Simulation summary

WC run on CaAl2O4 (monocalcium aluminate) in #11, K at the Ca position, on 1 of 4 sublattice sites (remark: doubtful: the moment doesn't fit the electron count, so bands are partly filled on this k-mesh) finished: net spin moment of the cell = 0.783 μB, largest spin moment on one atom = 0.087 μB
DFT (PBEsol) run on SnZnRhRu in #216, Al at the Zn position, on 1 of 8 sublattice sites finished: density of states within about 0.4 eV of the Fermi level = 0.319 states/eV per atom
r2SCAN+rVV10 run on PdHfTe4 in #164 finished: lattice constant a = 3.994 Å, lattice constant c = 12.24 Å
r2SCAN meta-GGA run on Ni2LaGeN(100) in #63, film 5.5 angstroms in thickness finished: density of states within about 0.2 eV of the Fermi level = 0.785 states/eV per atom
r2SCAN meta-GGA run on CuYOS in #129 finished: hole mass (harmonic mean over directions) = 0.890 m_e
SOGGA run on SnAg4Se5, (001) film, ca. 8 Å thick, outermost tin exchanged for titanium finished: density of states within about 0.2 eV of the Fermi level = 0.419 states/eV per atom
HSE06 hybrid DFT run on AlPd23Sn8 in P4/mmm finished: theoretical gap between filled and empty levels = 0.000 eV
r2SCAN meta-GGA run on B2 RuV(110) in #221, film 12.6 angstroms in thickness finished: mean distance to the nearest neighbour = 2.523 Å, distance between the film's outermost nuclei = 10.73 Å, shortest distance between two atoms = 2.414 Å
SOGGA run on SnHfMn2O6 in #146, In at the Mn position (6-fold site), on 1 of 8 sublattice sites (remark: doubtful: the moment doesn't fit the electron count, so bands are partly filled on this k-mesh) finished: net spin moment of the cell = 4.514 μB, largest spin moment on one atom = 4.378 μB
HSE06 hybrid DFT run on Al2Pt3Sc in #194 (remark: doubtful: it includes the strain energy of another functional's geometry) finished: formation energy = -1.36 eV per atom
DFT (PBEsol) run on MgAgP in F-43m finished: longitudinal speed of sound in a polycrystal = 5.055 km/s, transverse speed of sound in a polycrystal = 2.667 km/s, elastic Debye temperature = 335.9 K
DFT (PBEsol) run on AgCr2S4 in #141, Zn at the Ag position, on 1 of 4 sublattice sites finished: density of states within about 0.4 eV of the Fermi level = 0.394 states/eV per atom, spin polarisation near the Fermi level = 84.65 %, net spin moment of the cell = 21.05 μB, largest spin moment on one atom = 2.609 μB
r2SCAN meta-GGA run on Pb4Se3Te(100) in #44, film 15.5 angstroms in thickness (remark: doubtful) finished: surface energy = 0.16 J/m²
vdW-DF3-opt1 run on Cd3HgSe2S2 in Amm2 (remark: doubtful: it includes the strain energy of another functional's geometry) finished: energy of mixing from Cd3HgS4 and Cd3HgSe4 in the Amm2 structure = 4.608 meV/atom
r2SCAN meta-GGA run on La3Sb2S in #164, neutral antisite S on the Sb sublattice, 24-atom supercell, referenced to the pure elements finished: formation energy = -1.54 eV
DFT (PBEsol) run on MoW7Nb2Ta2 in #156, Ti at the Nb position (14-fold site), on 1 of 6 sublattice sites (remark: doubtful) finished: density of states within about 0.4 eV of the Fermi level = 0.521 states/eV per atom
DFT-LDA run on Mo4S4Se3Te in #1, P at the S position (site 1 of 4), on 1 of 8 sublattice sites (remark: doubtful: it includes the strain energy of another functional's geometry) finished: substitution energy = 1.40 eV
HSEsol+SOC run on Al4Ru5Nb(110) in #123, film 8.6 angstroms in thickness finished: work function = 4.80 eV
DFT (PBEsol) run on Pt8W(001) in #139, film 5.8 angstroms in thickness finished: surface energy = 2.53 J/m²
r2SCAN meta-GGA run on AuNbTi in #129, neutral antisite Nb on the Ti sublattice, 24-atom supercell, referenced to the pure elements finished: formation energy = 0.50 eV
TASK run on Ag2SiS3 in #14, Pt at the Ag position (4-fold site), on 1 of 8 sublattice sites finished: net spin moment of the cell = 0.996 μB, largest spin moment on one atom = 0.426 μB
LC-ωPBE run on H6CoN2Cl2 in #74 finished: theoretical widest gap near the Fermi level = 8.275 eV, theoretical gap between filled and empty levels = 8.275 eV, largest spin moment on one atom = 0.921 μB
DD-r2SCANH run on Ca3NbN3 in Cmcm finished: theoretical widest gap near the Fermi level = 1.384 eV, theoretical gap between filled and empty levels = 1.384 eV
DFT (PBEsol) run on ZnCd3MgTe5 in #160 finished: volume = 32.8 Å³ per atom